Simulation summary

Calculations on a random atom in indium gallium oxide (amorphous, 2 In per 1 Ga) (pristine) with LAK ΔSCF on r²SCAN geometries (remark: not checked against measurements; a learned potential made the glass) yield a mean shift in Ga 2p core-electron binding energy (ΔCEBE) across 4 sites, measured from the gallium average in the defect-free film of 0.03 eV, a Ga 2p chemical shift with respect to the average Ga 2p binding energy in the defect-free film, lowest of 4 sites of -0.13 eV, a ΔBE(Ga 2p) relative to the Ga mean in the defect-free film (max of 4 sites) of 0.23 eV, a 1σ of the Ga 2p CLS (N = 4 sites) of 0.16 eV, a mean shift in In 3d core-electron binding energy (ΔCEBE) across 4 sites, measured from the indium average in the defect-free film of -0.06 eV and an In 3d chemical shift with respect to the average In 3d binding energy in the defect-free film, lowest of 4 sites of -0.09 eV. Calculations on wz-AlN with a cation-site Gd concentration of 33.3% ((0001) film, in-plane biaxial strain 0%, a single quasi-random Al₃₂Gd₁₆N₄₈ configuration) with DFT (PBEsol) (remark: not checked against measurements) yield a stiffened longitudinal acoustic velocity along c of 6.72 km/s. With r²SCAN+rVV10, we obtain for the reaction C4H9O2* + H2 → C4H10O2 + H* at a full inhibitor layer of butanal (bound by butanal + H* → C4H9O*; 3.0 per nm²) on hydroxylated monoclinic ZrO₂(1̄11) with 4.5 bridging OH nm⁻² (simulation cell cross-section 1.33 nm²) (remark: this method missed its lab check on layers' densities and losses; the reference surface relaxed to a lower form) a reaction barrier from the adsorbed state of 1.28 eV, a transition-state energy referenced to the reactants at infinite separation of 1.17 eV, an energy change of reaction from isolated reactants to adsorbed products of 1.07 eV, an overall energy change of reaction from isolated reactants to isolated products of 2.67 eV and a product desorption energy of 1.60 eV. Calculations on the reaction Si-N + H2O → Si-OH + H-N of one molecule with one Si-N bond in amorphous SiOCN network in which 11% of the atoms are hydrogen (simulation cell Si₄₀O₄₀N₁₈C₁₀H₁₄) (avg. over 3 typical bond sites) with PBE0-D3(BJ) on r²SCAN+rVV10 geometries (remark: barely checked against measurements; the glass is a bond-switching model; probably about 0.2 eV too low, to judge by coupled cluster on molecules; at some sites the attacked bond doesn't fully break; at some sites a higher saddle may lie on the way) yield an E_a (from the molecule's lowest state next to the bond) of 1.97 eV.